{"formula": "2H-LiNbS2", "sg": "P63/mmc", "case": "neutral Nb vacancy, 32-atom cell", "xc": "LDA", "theoretical electronic gap between occupied and empty levels [eV]": 0.000}
{"formula": "monoclinic Ga2Al3Sb4As", "sg": "Cm", "case": "Al(i)⁰, 30-atom cell", "xc": "PBE", "theoretical electronic gap between occupied and empty levels [eV]": 0.000}
{"formula": "trigonal In3NP2", "sg": "P3m1", "case": "S(N), 1 in 4", "xc": "r²SCAN", "theoretical electronic gap between occupied and empty levels [eV]": 0.000}
{"formula": "HfPtSi", "sg": "Pnma", "case": "Ag substituting for Pt, 25% Ag", "xc": "PBEsol", "theoretical electronic gap between occupied and empty levels [eV]": 0.000}
{"formula": "monoclinic Mg3Mn2O5", "sg": "C2/m", "xc": "PBEsol", "remark": "not the ground state", "theoretical electronic gap between occupied and empty levels [eV]": 0.000}
{"formula": "NbAs", "sg": "I41md", "case": "Mo substituting for Nb, 1 in 18", "xc": "PBE", "theoretical electronic gap between occupied and empty levels [eV]": 0.000}
{"formula": "PbHgS2", "sg": "R3m", "case": "As substituting for S (3-fold site), 25% As", "xc": "r2SCAN+rVV10", "theoretical electronic gap between occupied and empty levels [eV]": 0.000}
{"formula": "monoclinic In5AlAs6", "sg": "Cm", "case": "Sn(As) (site 3 of 6), 16.7% Sn", "xc": "r²SCAN", "theoretical electronic gap between occupied and empty levels [eV]": 0.000}
{"formula": "trigonal Al2NP", "sg": "P3m1", "case": "Cd(Al) (4-fold site), under -2% of biaxial strain in the (0001) plane (on the ordered crystal's own axes), 1 in 18", "xc": "mBJ", "theoretical electronic gap between occupied and empty levels [eV]": 0.000}
{"formula": "4H-Ge", "sg": "P63/mmc", "case": "P substituting for Ge (site 2 of 2), 1 in 32", "xc": "r²SCAN", "theoretical electronic gap between occupied and empty levels [eV]": 0.000}
{"formula": "hexagonal Ti3Si3N8", "sg": "P-6", "case": "Sb(Ti), 1 in 6", "xc": "PBE0", "theoretical electronic gap between occupied and empty levels [eV]": 0.000}
{"formula": "trigonal MgZnO2", "sg": "P3m1", "case": "Ga(Zn) (site 2 of 2), 25% Ga", "xc": "PBE", "theoretical electronic gap between occupied and empty levels [eV]": 0.000}
{"formula": "chalcopyrite CuGaSe2", "sg": "I-42d", "xc": "BLYP", "theoretical electronic gap between occupied and empty levels [eV]": 0.065}
{"formula": "tetragonal K2PdBr4 (dipotassium tetrabromopalladate)", "sg": "P4/mmm", "xc": "HSE03", "theoretical electronic gap between occupied and empty levels [eV]": 2.350}
{"formula": "1T-hafnium(IV) selenide", "sg": "P-3m1", "case": "Bi(Se), 1 in 18", "xc": "PBE+D3(BJ)", "theoretical electronic gap between occupied and empty levels [eV]": 0.000}
{"formula": "rhombohedral MgZnSi2O6", "sg": "R3", "case": "Ga(Si) (site 2 of 2), 25% Ga", "xc": "mBJ", "theoretical electronic gap between occupied and empty levels [eV]": 0.000}
{"formula": "Sn2Ge5Si", "sg": "P3m1", "case": "Sb substituting for Sn (next to 3 Ge and 1 Si), 1 in 8", "xc": "PBE", "theoretical electronic gap between occupied and empty levels [eV]": 0.000}
{"formula": "Hf3ZrS5Se3", "sg": "Pm", "case": "P substituting for S (site 3 of 5), 1 in 10", "xc": "PBE+D3(BJ)", "theoretical electronic gap between occupied and empty levels [eV]": 0.000}
{"formula": "6H-SiC", "sg": "P63mc", "case": "P substituting for Si (site 1 of 3), 16.7% P", "xc": "WC", "theoretical electronic gap between occupied and empty levels [eV]": 0.000}
{"formula": "orthorhombic Al6P2AsSb3", "sg": "Pmm2", "case": "V(Sb)⁰ (site 3 of 3), 48-atom cell", "xc": "optB88-vdW", "theoretical electronic gap between occupied and empty levels [eV]": 0.000}
{"formula": "orthorhombic AgTlTe", "sg": "Pnma", "case": "Cd(Tl), 25% Cd", "xc": "r²SCAN", "theoretical electronic gap between occupied and empty levels [eV]": 0.000}
{"formula": "tetragonal In2PAs", "sg": "P-4m2", "case": "In(i)⁰, 32-atom cell", "xc": "PBE+D3", "theoretical electronic gap between occupied and empty levels [eV]": 0.000}
{"formula": "tetragonal Li3BN2 (lithium boronitride)", "sg": "I41/amd", "case": "V(Li)⁰ (8-fold site), 24-atom cell", "xc": "PBEsol", "theoretical electronic gap between occupied and empty levels [eV]": 0.000}
{"formula": "orthorhombic Sc2In2AlGaN6", "sg": "Pmm2", "case": "Hg(In) (site 2 of 2), 1 in 4", "xc": "AM05", "theoretical electronic gap between occupied and empty levels [eV]": 0.000}